(111) face of bare copper, ordered monolayer of the amine C4H11N (R-NH2 → RNH2*, R = butyl), surface density 5.21 molecules per nm², 2 in each cell
functional: rev-vdW-DF2
remark: not checked against measurements
work function of the bare surface: 5.07 eV